Calculated properties

[PBE] Ti2SrBaO6 (space group #123), SL with (m, n) = (2, 2): mean atomic volume = 12.8 Å3/atom
[AM05] TaNbCS (space group Imm2): electronic DOS in a window of about ±0.4 eV centered on the Fermi energy = 0.208 states/eV per atom